With DFT-r2SCAN, we obtain for an interstitial H atom near the interface of a GeO2 layer on Ge(110) (1.8 Å into the amorphous GeO2 from interface 2, bonded to 1 O at charge +1, bonded to 1 O at charge -1) (remark: one site in one model; one charge is only metastable; the H stays a proton, with its electrons on the stack's own atoms; its depth differs with its charge; the same calculation in HSE06 missed its lab check) a (+1/0) charge transition level above the Ge VBM of 0.71 eV and a (+1/-1) charge transition level above the Ge VBM of 0.52 eV.
With HISS, we obtain for oxygen vacancy near the SiO2/Ge(001) interface (2.8 Å into the amorphous SiO2 from interface 2, at a site bonded to 2 Si) (remark: one site in one model; one charge is only metastable; not converged with the cell's size; the same calculation in HSE06 missed its lab check) a (+2/+1) charge transition level above the Ge VBM of -0.17 eV and a (+2/0) charge transition level above the Ge VBM of -0.91 eV.